InGeSb2 [R-3m], on the lattice of InSnSb2 / HSE06 / wavenumber of the lowest-lying optical phonon at the Brillouin zone centre (negative if imaginary): 39.03 cm⁻¹
Zr2Ge [I4/mcm] / PBEsol / wavenumber of the lowest-lying optical phonon at the Brillouin zone centre (negative if imaginary): 130.6 cm⁻¹